First-principles data

orthorhombic BaZnOS(010) on hexagonal ZnS(10-10) [4H polytype] by r²SCAN+rVV10 with HSE06 band edges => valence band discontinuity ΔE_v (positive if higher in the film) -0.423 eV, conduction band discontinuity ΔE_c (positive if higher in the film) -0.486 eV
Ga0.3125Al0.6875N/AlN heterojunction (substrate: In0.14Al0.86N(10−10)) by HSE06 + spin-orbit coupling => conduction band discontinuity ΔE_c (positive if higher in the second layer) 0.463 eV, calculated E_g(first layer) 4.59 eV, calculated E_g(second layer) 5.41 eV
MgWO4(010) (wolframite structure)/Ir(001) interface by r²SCAN+rVV10 (remark: this method failed a lab check: a work of adhesion's change between two substrates) => work of separation W_sep 0.860 J/m2, min(W_sep, 2γ_metal) 0.859 J/m2, contact angle 139 deg
marcasite-type NiSb2(101) on top of tetragonal SnF4(001) by r²SCAN+rVV10 (remark: this method failed a lab check: work of separation) => work of separation W_sep 0.276 J/m2
Fm-3m MgO(100) on Cmce LaOS(201) by r²SCAN+rVV10 => work of separation W_sep 0.640 J/m2, shortest film–substrate distance 2.09 angstrom, dipole potential step across the interface -0.0352 eV
Fm-3m Pt(111) on Pnma P2O5(100) by r²SCAN+rVV10 (remark: this method failed a lab check: work of separation) => work of separation W_sep 0.242 J/m2
In0.375Ga0.625As0.8125Sb0.1875/AlAs on In0.49Ga0.51As(001) by HSE06 + spin-orbit coupling => conduction band discontinuity ΔE_c (positive if higher in the second layer) 0.506 eV, valence band discontinuity ΔE_v (positive if higher in the first layer) 0.653 eV, calculated E_g(first layer) 0.513 eV, calculated E_g(second layer) 1.67 eV
In0.625Al0.375As/GaAs0.25Sb0.75 on InP(001) by HSE06 + spin-orbit coupling => conduction band discontinuity ΔE_c (positive if higher in the second layer) 0.274 eV, valence band discontinuity ΔE_v (positive if higher in the first layer) -0.789 eV, calculated E_g(first layer) 1.15 eV, calculated E_g(second layer) 0.634 eV
TaCoSi in No. 62 by DFT-PBEsol => volume per atom 12.9 Å³ per atom
Fm-3m Au(111) on Pna21 ZnSiN2(120) by r²SCAN+rVV10 => shortest film–substrate distance 2.15 angstrom, dipole potential step across the interface 0.130 eV
bcc W(100) on top of hexagonal AlN(10-10), fit 2 by r²SCAN+rVV10 (remark: this method failed a lab check: work of separation) => work of separation W_sep 3.26 J/m2
Li2SrHfO4 in No. 121, (001) surface by DFT-r2SCAN (remark: may be polar) => surface energy σ 1.86 J/m2